DFT results

## ScMgIn₂ [P4/mmm]
r2SCAN results
resistivity times mean free path along worst axis: 17.1 ×10⁻¹⁶ Ω m²

## TiPt₉In₂ [P4/mmm]
r2SCAN results
interband ε2 (3 eV): 18
interband ε2 (5 eV): 6.1

## Ni₅Ga [Cmmm]
r2SCAN results
nearest neighbours (Ni–Ni): 2.45 Å
nearest neighbours (Ni–Ga): 2.49 Å

## Fe4GaSb12 [Im-3]
r2SCAN results
highest NQR line (Sb): 70.4 MHz

## botallackite (Cu₂(OH)₃Cl)
r2SCAN+rVV10 results
gap slope with pressure: 24.6 meV/GPa
calculated gap slope with log volume: -1.16 eV
calculated least direct gap slope with log volume: -0.26 eV
log moment slope with log volume: -0.04
hydrostatic bulk modulus: 47.2 GPa

## Yb₂Te₅O₁₃ [P1̄]
r2SCAN+rVV10 results
nearest neighbours (Te–O): 1.86 Å
nearest neighbours (Yb–O): 2.16 Å

## V₃Mn [Cmcm]
r2SCAN results
states at the Fermi level per eV per atom of its element (V 3d): 0.89
states at the Fermi level per eV per atom of its element (Mn 3d): 0.46

## Ba₂PdPuO₆ [Fm3̄m]
r2SCAN results
electron effective mass: 1.70 electron masses